DFT results

Ag2HgS3SiTe (Cm) was studied in r2SCAN, where its average volume per atom equals 24 Å³ per atom.